Compound	Symmetry	Functional	Volume per atom [A^3/atom]
ordered Hg$_{0.5}$Zn$_{0.5}$Se	P3m1, no. 156	PET-MAD-S 1.6 (machine-learned potential)	26.1
ordered Mg$_{0.5}$Cd$_{0.5}$Te	I$\bar{4}$2d, no. 122	LDA	33.0
MoSTe	P$\bar{3}$m1, no. 164	PET-MAD-S 1.6+D3(BJ) (machine-learned potential)	21.6
MgZnSSe	P3m1	PBE+D3(BJ)+U	22.2
ordered AlP$_{0.25}$As$_{0.25}$Sb$_{0.5}$	Pm, no. 6	PBE+D3	25.6
In$_2$Bi	P$\bar{6}$m2, no. 187	PBEsol	27.8
YTaC$_2$	R$\bar{3}$m, no. 166	LDA	12.6
half-Heusler ZrCoSb	F$\bar{4}$3m, no. 216	r²SCAN	18.6